NaTaS3 (R3c)
functional: DFT-PBEsol
enthalpy of formation: -0.96 eV/atom

trigonal AlCaF₆Li (P312, no. 149)
functional: PET-MAD-S 1.6 (machine-learned potential)
enthalpy of formation: -3.88 eV/atom

SnSi7C8 (P3m1)
functional: r2SCAN+D3(BJ)
enthalpy of formation: -0.16 eV/atom

tetragonal ordered GeSe₀.₂₅Te₀.₇₅ (P4/mmm, no. 123)
functional: DFT-r2SCAN
enthalpy of formation: -0.02 eV/atom